Computed values

With r2SCAN meta-GGA, we obtain for trigonal BiHfIrO6 (space group #163) a volume of 13.4 Å³/atom.
Calculations on trigonal CsLiUBr6 (space group #163) with HSE06 hybrid DFT yield a calculated band gap of 3.13 eV.